PET-OMAD-S (machine-learned potential) predicts that the (1 0 0) surface plane of hafnium titanate (HfTiO4) (space group I-4m2) (3.9 Å thick film) has a surface energy σ of 0.75 J/m2.

DFT-PBE gives the (10-10) surface of Au2CuSn3 (space group P-3m1) (7.4 Å film) (remark: doubtful: it includes the strain energy of another functional's geometry) a surface energy σ of 0.69 J/m2.